Calculated properties

Nᵢ in 4H-carborundum was studied in hybrid DFT (HSE06), where its distance from the N atom to its nearest neighbour, C (charge +2) equals 1.26 Å, its distance from the N atom to its nearest neighbour, C (charge +1) equals 1.32 Å, its distance from the N atom to its nearest neighbour, C (charge 0) equals 1.38 Å and its distance from the N atom to its nearest neighbour, C (charge -1) equals 1.43 Å.